HSE06 predicts that NaAgIn₂S₂Te₂ (C2, No. 5) has a calculated Eg of 1.8 eV.
SevenNet-0 (machine-learned potential) predicts that intermetallic TaMoCo₆ (P-6m2, No. 187) has a volume per atom of 12 Å3/atom.
r2SCAN predicts that Sn₄Si₃Ge₃ (Cm, No. 8) has a theoretical density of 4.902 g/cm³, an average nearest-neighbor distance ⟨dNN⟩ of 2.497 Å, an a-axis length of 21.71 Å, a lattice constant b of 4.213 Å, a c lattice constant of 5.979 Å and an interaxial angle β in the conventional cell of 105.7 degrees.
PET-OMAD-S (machine-learned potential) predicts that intermetallic PtAu₄ (I4/m, No. 87) (ε_biax = +1.5% in the (100) plane, all other strains zero) (remark: without LO-TO splitting) has a maximum zone-center phonon frequency (no LO-TO splitting) of 132 cm-1.